Simulation summary

| formula | symmetry | system | method | remark | heat of formation [eV atom⁻¹] |
|---|---|---|---|---|---|
| Ti12Cd2TlSn | P-6m2 | - | DFT (r2SCAN) | - | -0.08 |
| orthorhombic ordered Zr0.5Hf0.5Si | #47 | - | MACE-MPA-0 (machine-learned potential) | - | -0.50 |
| trigonal VHfTaTe6 | #156 | - | MACE-MPA-0 (machine-learned potential) | doubtful: it includes the strain energy of another functional's geometry | -0.46 |
| Cr5CuGe3 | P63/mcm | - | DFT-PBE | - | 0.10 |
| monoclinic ordered HfPtS3.5Se0.5 | #8 | - | PET-OMat-S (machine-learned potential) | - | -0.89 |
| cubic BaSrMgTeO6 | #216 | - | DFT-PBE | - | -2.27 |
| HSbTe3 | R-3 | - | DFT-PBEsol | - | 0.19 |
| orthorhombic CoNiB | #69 | - | DFT (LDA) | doubtful: it includes the strain energy of another functional's geometry | -0.37 |
| tetragonal AuAgMg2 | #123 | - | optB88-vdW | doubtful: it includes the strain energy of another functional's geometry | -0.47 |
| monoclinic Cu3GeO4 | #12 | - | rev-vdW-DF2 | - | -0.72 |
| Ag3Cu3Al2 | R-3m | - | PET-OMat-S (machine-learned potential) | - | -0.06 |
| monoclinic ordered In0.5Ga0.5AlO3 | #8 | - | DFT-PBEsol | - | -2.41 |
| rhombohedral LiBiSe2 | #166 | - | DFT-PBEsol | - | -0.73 |
| trigonal TiW2S3Se3 | #156 | - | rev-vdW-DF2 | - | -0.75 |
| HfSi3C2Ge2 | P3m1 | - | MACE-MPA-0 (machine-learned potential) | doubtful: it includes the strain energy of another functional's geometry | 0.10 |
| tetragonal Ta2Ga3 | #83 | - | DFT-PBEsol | - | -0.19 |
| VGa2 | P6422 | - | DFT-PBE | - | -0.03 |
| tetragonal BaPbTi2O6 | #107 | - | DFT (LDA) | doubtful: it includes the strain energy of another functional's geometry | -3.04 |
| orthorhombic GaScAl2O6 | #51 | Pmma chemical order, 33% hetero-pairs | MACE-MPA-0 (machine-learned potential) | - | -2.90 |
| Sc3Ga2N5 | I4/mmm | - | PET-OMAD-S (machine-learned potential) | - | -1.31 |
| tetragonal SnSiTe | #129 | - | rev-vdW-DF2 | - | 0.21 |
| tetragonal PbMgO2 | #129 | - | DFT-PBE | - | -1.60 |
| tetragonal ordered Ge0.5Si0.5O2 | #82 | - | rSCAN | doubtful: it includes the strain energy of another functional's geometry | -2.39 |
| In2SeS | P-6m2 | - | PBE+D3 | - | -0.60 |
| monoclinic Mn9Zn3O16 | #5 | - | PBE+U | - | -2.00 |
| monoclinic Pb3Se2Te | #12 | C2/m configuration | DFT (r2SCAN) | - | -0.61 |
| Ni4GeSn | P-6m2 | - | DFT-PBEsol | - | -0.23 |
| HfZr2MoSi4 | Pmmm | - | DFT-PBE | doubtful: it includes the strain energy of another functional's geometry | -0.38 |
| delafossite CuInO2 | #166 | - | DFT-PBEsol | - | -1.19 |
| orthorhombic ordered Ba0.5Ca0.5H2 | #31 | - | DFT-PBEsol | - | -0.54 |
| tetragonal MoRe2O9 | #123 | - | DFT-PBE | - | -1.76 |
| cubic perovskite PbZrO3 | - | starting from the Pm-3m structure | DFT-PBEsol | - | -2.54 |